First-principles data

tetragonal AgCd2InSe4 (space group #121) / r2SCAN with spin–orbit coupling (remark: The undoped crystal's own electrons and holes change the coefficient by 10 μV/K or more up to 10¹⁹ per cm³ at 900 K, and the second set's often at heavier doping and lower temperature too. Those values hang on the gap, and on giving electrons and holes the same relaxation time. r2SCAN usually makes a gap too narrow. HSE06 gives these bands a gap of 1.13 eV) / intrinsic carrier density at 600 K 2.6e+16 per cm³ / intrinsic carrier density at 900 K 4.5e+17 per cm³
orthorhombic Ba2ScGaTe5 (space group #36) / r2SCAN+rVV10 and r2SCAN / C11 73.9 GPa / C12 18.7 GPa / C13 26.8 GPa / C22 43.9 GPa / C23 25.7 GPa / C33 47.4 GPa
orthorhombic CdZn4Te4Se (space group #44), temp. 300 K / r2SCAN+rVV10 / lattice contribution to the thermal conductivity 7.6 W/mK / κ_L (isotopically pure) 7.7 W/mK / κ_ph with boundary scattering for 100 nm grains 3.3 W/mK / phonon thermal diffusivity 5.3 mm²/s / ρc_v 1.42 MJ/(m³ K) / heat-capacity-weighted anharmonic linewidth-to-frequency ratio in percent 1.3
monoclinic NbS4 (space group #15), temp. 600 K / r2SCAN+rVV10 / median phonon group velocity (heat-carrying modes, κ_max direction) 3.3 km s⁻¹ / median τ of heat-carrying phonons along the κ_max direction 4.6 ps
BaTiO3 (space group C2221), electrons / HSE06 with spin–orbit coupling / 600 K Seebeck coefficient when doped to 1e+18 carriers per cubic centimeter -558 μV/K / 600 K Seebeck coefficient when doped to 1e+19 carriers per cubic centimeter -361 μV/K / 600 K Seebeck coefficient when doped to 1e+20 carriers per cubic centimeter -177 μV/K / 600 K Seebeck coefficient when doped to 1e+21 carriers per cubic centimeter -92 μV/K
tetragonal La2MgNi2 (space group #127), Ni 2p3/2 core level / DFT-HSE06 / E_B referred to the Fermi level 850.02 eV
perovskite GdMnO3 / r2SCAN+U (remark: without LO-TO splitting) / ω_max(Γ) 614 cm^-1
monoclinic ScCl4 (space group #12) / r2SCAN+rVV10 / enthalpy of formation -2.01 eV/atom